Calculated properties

Sn3Pb3C4Ge2 (Pmm2), -2% uniaxial strain along [100] | HSE06 | theoretical band gap 0.00 eV
Ge7C (Pmm2), +3% biaxial strain in the (010) plane | HSE06 | theoretical band gap 0.00 eV
Nb2 Pd3 S8 (#164) | HSE06+D3(BJ) | theoretical band gap 1.92 eV
MnGe3S2Te2 (R-3m) | HSE06 | theoretical band gap 0.53 eV